Simulation summary

Within r2SCAN+rVV10, S₃SeZr₂(401̄) surface in C2/m, #12 (terminated by Se over S, Zr and S) is found to have a half the trace of the surface stress tensor (tensile positive) of 0.2 N/m.